DFT results

Compound	Symmetry	Case	Method	Volume [Å³ per atom]
Cu3Cd	Pm-3m	-	MACE-MPA-0 (machine-learned potential)	14
NbRu2Pt	P4/mmm	-	MS-PBEl	15
Ti4N3	Cmmm	-0.75% uniaxial strain along [010]	HSE	11
TaNb2WP4	Pmm2	-	HISS	15
Ga3NAs2	I-4m2	-	r²SCAN	18
CsNaLiTaS4	I-4	-	r2SCAN+D3(BJ)+SOC	27
Ga4PAsSb2	Pmm2	-	r²SCAN	25
Pd5PtGe3	Amm2	-	PET-OMat-S (machine-learned potential)	16